{"formula": "Mo 5-mer on Si(111) with a complete CH3 termination of one CH3 on every top Si atom", "case": "lowest form found, unreacted with the surface", "xc": "PBEsol", "remark": "the same calculation in r2SCAN+rVV10 missed its lab check; rests on an intact structure that is metastable against reacting with the surface", "ΔE per atom relative to bulk metal [eV]": 3.46, "E_b = (E_slab + n E_atom − E_cluster/slab)/n [eV]": 3.66, "energy to split into supported clusters of 3 and 2 atoms [eV]": 4.97}
{"formula": "6-atom Mo cluster on the bare m-HfO2(-111) surface", "case": "lowest form found, unreacted with the surface", "xc": "r2SCAN+rVV10", "remark": "this method missed its lab check", "ΔE per atom relative to bulk metal [eV]": 2.29, "E_b = (E_slab + n E_atom − E_cluster/slab)/n [eV]": 3.70, "energy to split into supported clusters of 4 and 2 atoms [eV]": 3.25, "energy to split into supported clusters of 3 and 3 atoms [eV]": 3.64}